DFT results

HSE06 hybrid DFT run on CaI₆K₂Pb (Fm-3m) finished: calculated bandgap = 3.83 eV
evGW0@r²SCAN run on CdMg₂Se₄Sn (C2/m) finished: calculated bandgap = 0.97 eV